Simulation summary

diffusion of the Ni vacancy along the (111) twin boundary in MnP-type NiSi was studied in RPBE (remark: not checked against measurements), where its segregation energy referenced to the identical defect in bulk NiSi (negative values favor segregation) equals -0.29 eV.